AlB2-type B2Y(10-10) surface (space group P6/mmm, no. 191), top layer a half layer of Y, then B; r²SCAN; vertical relaxation of surface yttrium (negative towards the centre of the slab): -0.01 angstrom
diamond (C), iron interstitial; r²SCAN with HSE06 band edges; ZPL energy for hole capture by the -1 charge state: 3.52 eV; relaxation energy for hole capture in charge state -1: 0.12 eV; average phonon energy for hole capture in charge state -1: 108 meV; lower limit of the Huang-Rhys parameter for hole capture at q = -1: 1.1; classical energy barrier for hole capture by multiphonon emission at charge -1: 25.22 eV; photoluminescence peak energy for radiative recombination of a valence-band hole with the defect in charge state -1: 3.41 eV
Sn3BiAs4 (space group Cmmm), (110) surface, ending in half a plane of SnBi over 2 As; r²SCAN+rVV10; half the trace of the surface stress tensor (tensile positive): 0.6 N/m
rhombohedral Al3Ba3P5 (space group R-3c, no. 167); r²SCAN+rVV10; hull distance: 0.0 meV per atom; atomisation energy per atom: 4.36 eV atom⁻¹; crystal density: 3.62 g/cm^3 [expt.: density = 3.624 g/cm³ (rhombohedral, 200 K, X-ray density)]